Computed values

Within PET-MAD, by classical dynamics, Li3(SO4)Br (space group P63mc) (element: Li, temperature: 600, vacancies: 2) (remark: the mean slope of a curved Arrhenius plot) is found to have a Li diffusion activation energy E_a (2% of Li sites vacant, MD with a universal MLIP) of 0.57 eV.